Calculated properties

Calculations on a (010) film of CuInS2 (about 8 Å thick (on the ordered crystal's own axes), with Te for the outermost S) with HISS yield an E_vac − E_VBM of 6.16 eV.

With HISS+SOC, we obtain for the (100) surface of CsRbH2Cl4 [I422] (10.7 Å film) an E_vac − E_VBM of 8.17 eV.